- bismuth indate (BiInO₃) [Pnma], +2% biaxial strain in the (001) plane: DFT-PBE longest Bi bond length in the first coordination shell 2.289 Å, out-of-plane strain normal to (001) -1.816 %
- GeSi₅C₆ [P3m1], on the lattice of SnSi5C6: DFT-PBEsol mean NN distance 1.930 Å, Ge-site bond length averaged over the 4 nearest neighbours 1.980 Å